DFT-r2SCAN gives a neutral Al-on-Pd antisite (Al_Pd) in Mg3Pd4Al in I4/mmm (32-atom cell) a largest displacement of a host atom of 0.127 Å.
DFT-r2SCAN gives a neutral H interstitial in Sc8C3Se4O in R-3m (32-atom cell) a largest displacement of a host atom of 0.103 Å.
DFT-PBEsol predicts that neutral interstitial Ga (Ga_i) in Mg14CrGa in P-6m2 (32-atom cell) has a largest displacement of a host atom of 0.690 Å.
DFT-r2SCAN gives a neutral C interstitial in TaIrSi in Pnma (24-atom cell) a largest displacement of a host atom of 0.153 Å.
DFT-r2SCAN predicts that the neutral N interstitial (N_i) in Sc2Ag3 in I4/mmm (25-atom cell) has a largest displacement of a host atom of 0.467 Å.
DFT-r2SCAN gives the neutral H interstitial (H_i) in Ge3Si5 in P-4m2 (32-atom cell) a largest displacement of a host atom of 0.370 Å.
DFT-r2SCAN predicts that a neutral Pt vacancy defect (Vac_Pt) (12-fold site) in LaPt3B in Pm (30-atom cell) has a largest displacement of a host atom of 0.122 Å.
DFT-r2SCAN gives a neutral Bi interstitial in ZnBi2O6 in P-31m (27-atom cell) a largest displacement of a host atom of 2.195 Å.
DFT-PBEsol gives neutral interstitial Sn (Sn_i) in Fe3Sn4 in C2/m (28-atom cell) a largest displacement of a host atom of 2.427 Å.
DFT-r2SCAN gives neutral interstitial As (As_i) in InGa4AsSb4 in Cm (30-atom cell) a largest displacement of a host atom of 0.776 Å.
DFT-r2SCAN gives a neutral B interstitial in ScRhZn4 in F-43m (24-atom cell) a largest displacement of a host atom of 0.534 Å.
DFT-r2SCAN predicts that a neutral Sr interstitial in SrPd3Au2 in P6/mmm (36-atom cell) has a largest displacement of a host atom of 1.386 Å.